First-principles data

According to PBEsol on HSE06 geometries, Se on Si's site next to interstitial H in diamond cubic Si (Fd-3m) (charge 0, spin 1/2, about C3v symmetry, nucleus: Si with 4 Si at 2.35 to 2.36 Å, 5.84 Å from the atom with the most spin, mean of 3 alike) (remark: the cell is far too small for this state) has a Voronoi atomic spin population ρ of 0.005 electrons.
At the hybrid DFT (HSE06) level, P on Si's site next to vanadium (V, which isn't a vacancy) on Si's site in 4H-SiC (P63mc) (4H polytype, charge +1, spin 1/2, on the quasi-cubic site of Si and the quasi-cubic site of Si, about C1 symmetry, nucleus: Si with 4 C at 1.87 to 1.89 Å, 3.15 Å from the atom with the most spin) shows a Voronoi atomic spin population ρ of 0.009 electrons, a s contribution to the site's PAW-sphere spin magnetisation of 0.003 electrons and an integrated p spin density inside the atomic PAW sphere of 0.005 electrons.
At the r²SCAN on HSE06 geometries level, the F–Y complex (FO–YHf) in baddeleyite-type hafnium dioxide (charge -1, spin 1/2, on the O site with 3 Hf at a mean 2.08 Å, about C1 symmetry, nucleus: Hf with 7 O at 2.04 to 2.26 Å, 5.65 Å from the atom with the most spin) shows a Voronoi atomic spin population ρ of 0.013 electrons.
At the PBEsol on HSE06 geometries level, Al on Y's site next to Zr on Y's site in cubic Y2O3 (Ia-3) (charge 0, spin 1/2, on the Y site with 6 O at a mean 2.28 Å and the Y site with 6 O at a mean 2.28 Å, about C1 symmetry, nucleus: Y with 6 O at 2.22 to 2.46 Å, 3.79 Å from the atom with the most spin) shows a Voronoi atomic spin population ρ of 0.165 electrons.